| Crystal | Case | Theory | R(H-Ge) in the transition-state geometry, new bond [Å] | TS bond length of the As–H bond that is cleaved [Å] | Lower bound on the TS imaginary frequency [1/cm] |
|---|---|---|---|---|---|
| otherwise clean Ge(001)-(2×1) surface | reaction AsH* → As* + H* (decomposition of an adsorbed fragment; the group's H moves to a surface Ge atom that is two bonds from its site) bridging the two atoms of one dimer (Ge and Ge), slab model with a 2.56 nm² lateral cell | r2SCAN+rVV10 | 1.65 | 2.35 | 526 |